Relaxed structures from a DFT study of the aqueous cleavage of the Ga-O bond of Ga(OH)2(H2O)-OSn(OH)3 (a cluster model of an oxide of In, Ga, Zn or Sn, such as IGZO or ITO) by H3PO4; 3 further explicit waters

They can include metastable forms and fragments. Learned potentials proposed many of the starting structures.

The products' complex (1 Ga, 16 H, 14 O, 1 P and 1 Sn atoms, singlet), relaxed in B3LYP-D4 in a continuum of water:
33
pbc="F F F"
O 1.929 2.024 1.705
Sn -0.197 1.714 1.283
O -2.221 1.146 0.674
O -0.664 1.521 3.233
O 0.331 1.768 -0.682
Ga 0.536 -1.712 -1.982
O 1.808 -1.253 -0.708
O 1.06 -2.509 -3.529
O -0.425 -0.053 -2.248
O -1.544 -2.151 1.142
P -1.979 -2.219 -0.298
O -3.118 -3.346 -0.359
O -0.842 -2.74 -1.238
O -2.517 -0.902 -0.858
O -0.619 3.686 1.259
O 0.341 -0.366 1.29
O 3.433 0.834 -0.038
H 2.552 1.569 1.034
H -2.834 1.046 1.422
H -0.506 0.615 3.542
H 2.352 -2.015 -0.452
H 1.915 -2.174 -3.839
H -0.083 0.718 -1.64
H 2.207 1.742 2.593
H -2.345 0.322 0.078
H 2.863 0.109 -0.4
H -1.343 -0.237 -1.893
H -0.922 3.986 2.13
H 0.964 -0.68 0.563
H 0.181 2.65 -1.058
H -3.502 -3.48 -1.242
H -0.422 -1.037 1.303
H 3.611 1.422 -0.788

The reactants' complex (1 Ga, 16 H, 14 O, 1 P and 1 Sn atoms, singlet), relaxed in B3LYP-D4 in a continuum of water:
33
pbc="F F F"
O -1.468 -1.988 -1.992
Sn -0.387 -2.151 -0.263
O -1.611 -3.327 0.832
O 1.09 -0.851 -1.17
O -1.475 -0.401 0.329
Ga -1.53 1.352 -0.469
O -2.966 2.495 -0.461
O -0.824 2.009 1.372
O 0.128 1.61 -1.316
O 3.14 0.014 0.23
P 2.579 1.141 1.053
O 1.414 0.759 1.949
O 3.69 1.776 2.009
O 2.158 2.368 0.137
O 0.903 -3.623 -0.748
O 0.757 -1.735 1.588
O -2.281 0.465 -2.185
H -0.988 -2.352 -2.753
H -2.455 -2.883 1.009
H 4.548 1.938 1.581
H -2.977 3.054 0.329
H 0.038 1.561 1.641
H -0.666 2.965 1.425
H 0.047 1.946 -2.222
H 1.926 -0.664 -0.637
H -3.251 0.482 -2.229
H 1.376 2.147 -0.472
H 0.575 -4.477 -0.424
H 0.991 -0.763 1.77
H 0.73 0.067 -1.367
H -1.515 -0.347 1.298
H 0.31 -2.075 2.381
H -2.006 -0.513 -2.224
